First-principles data

r²SCAN with HSE06 band edges run on crystalline PtV on amorphous HfSiO4 with 4.5 O/nm² between them (remark: a learned potential made the glass; doubtful) finished: hole barrier height = 3.673 eV
r²SCAN+rVV10 run on cubic BN(110)/Fe(110) (remark: this method missed its lab check) finished: bulk static εr of the film material along the surface normal = 6.94, bulk high-frequency dielectric constant of the film material along the film normal = 4.47
r²SCAN+rVV10 run on Tl(0001) on TaN-ended TaN(0001) (ε-TaN structure) finished: ideal work of separation = 1.17 J m⁻², work of adhesion (capped at twice the metal surface energy) = 0.94 J m⁻², contact angle = 0 °, interfacial separation = 2.52 Å
HSE06 + SOC run on In0.625Al0.375As0.6875Sb0.3125/InAsSb (18.75% Sb) heterostructure on a (110) GaSb substrate finished: Ec(InAs0.8125Sb0.1875) - Ec(In0.625Al0.375As0.6875Sb0.3125) = -0.483 eV, Ev(In0.625Al0.375As0.6875Sb0.3125) - Ev(InAs0.8125Sb0.1875) = -0.088 eV, calculated band gap of In0.625Al0.375As0.6875Sb0.3125 = 0.699 eV, calculated band gap of InAs0.8125Sb0.1875 = 0.129 eV